First-principles data

Within HSE06, Ni₃InSnS₂ (space group #166) ((0001) in-plane biaxial strain of -1.5%) is found to have a calculated bandgap energy of 0.00 eV.